Computed values

## trigonal Pt<sub>2</sub>AgTe<sub>3</sub>(0001) surface (space group No. 164), 5.2 Å film
PBEsol results
surface energy: 0.3 J/m2

## monoclinic Fe<sub>2</sub>Pd<sub>8</sub>Al(001) surface (space group No. 12), 17.4 Å film
MACE-MPA-0 (machine-learned potential) results
surface energy: 1.7 J/m2